First-principles data

| Compound | Symmetry | Theory | Resistivity times mean free path, ρλ (mean over directions) [10⁻¹⁶ Ω m²] |
|---|---|---|---|
| Au1 In1 Pd1 Ti1 | F-43m | PBEsol | 12.88 |